{"formula": "vanadium(III) oxyfluoride", "sg": "P41212", "case": "(0 0 1) face, 6.1 Å thin film", "xc": "WC", "remark": "doubtful: it includes the strain energy of another functional's geometry", "specific surface energy [J/m2]": 1.23}
{"formula": "SnO", "sg": "P212121", "case": "(010) surface, 13.6 Å film", "xc": "sX-LDA", "calculated minimum direct energy gap [eV]": 1.503, "lab value": "bulk SnO (P4/nmm): smallest direct gap 2.27 eV"}
{"formula": "Cd6Se4TeS", "sg": "C222", "xc": "PBEsol", "remark": "doubtful: it relaxed to a cell whose proportions differ from the given one's by over 8%", "directional harmonic mean hole mass ⟨1/mh*⟩⁻¹ [m0]": 0.165, "G_VRH [GPa]": 15.28, "VRH-averaged elastic modulus E [GPa]": 41.70, "highest Gamma-point phonon wavenumber of the calculated cell [cm^-1]": 265.1, "Cd3Se2Te–Cd3Se2S mixing energy (I-4m2 endmembers as reference) [meV per atom]": 1.679, "Poisson's ratio (Voigt–Reuss–Hill average)": 0.365}
{"formula": "AlY3N4", "sg": "Pm-3m", "xc": "r2SCAN", "calculated band-gap energy [eV]": 0.19}
{"formula": "Mg5STe4", "sg": "I-4m2", "xc": "PET-MAD-S 1.6+D3(BJ) (machine-learned potential)", "compression modulus [GPa]": 40}
{"formula": "HgBi2", "sg": "P-3m1", "xc": "PET-MAD-S 1.6 (machine-learned potential)", "compression modulus [GPa]": 25}
{"formula": "CdCoC2O6", "sg": "R-3", "xc": "HSE06", "calculated maximum bandgap in the neighbourhood of the Fermi energy [eV]": 4.475, "calculated ε(lowest unoccupied) − ε(highest occupied) [eV]": 4.475, "maximum atom-resolved spin moment [Bohr magnetons]": 2.731}
{"formula": "Mo5W4", "sg": "I4/mmm", "xc": "r2SCAN", "density of states N(E) averaged over approximately EF ± 0.2 eV [states/eV per atom]": 0.491}
{"formula": "pyrite-type GeN2", "sg": "Pa-3", "case": "S_Ge center, 1/8 substitution", "xc": "HSE06", "calculated maximum bandgap in the neighbourhood of the Fermi energy [eV]": 2.318, "calculated ε(lowest unoccupied) − ε(highest occupied) [eV]": 2.318}
{"formula": "Ag2H2F5", "sg": "Immm", "case": "(0 1 0) face, 7.2 Å thin film", "xc": "PBEsol", "density of states N(E) averaged over approximately EF ± 0.2 eV [states/eV per atom]": 0.564}
{"formula": "Al5Ga", "sg": "P-3m1", "case": "neutral V_Ga center, 24-atom supercell, Ga-rich conditions", "xc": "optB86b-vdW", "remark": "doubtful: it includes the strain energy of another functional's geometry", "formation energy [eV]": 0.09}
{"formula": "V8TiHfSi6", "sg": "C2", "xc": "r2SCAN+D3(BJ)-ATM", "density of states N(E) averaged over approximately EF ± 0.4 eV [states/eV per atom]": 0.728}